First-principles data

GGA-PBEsol gives AgCuSrGeS₃Se [P1] (at 2 GPa) (remark: without LO-TO splitting) a top zone-centre optical mode of 394 cm-1.
GGA-PBEsol predicts that AuPtCa₂N [P4/mmm] (in the Ca₂NiAuN lattice) has a phonon-limited basal-plane resistivity at 300 K of 16.39 μΩ cm, a phonon-limited resistivity along the c axis at 300 K of 5.107 μΩ cm, a total EPC strength λ of 0.256 and an electronic MFP λe (T = 300 K) of 14.54 nm.